| Crystal | Space group | Theory | Result |
|---|---|---|---|
| ZnGeO3 | Pbam | r2SCAN+rVV10 | calculated lowest direct bandgap 1.86 eV |
| CsKIn2F6 | P21/m | r2SCAN+rVV10 | ε_STH − ε_VBM 3.17 eV; self-trapping energy E_ST of a hole 1.57 eV |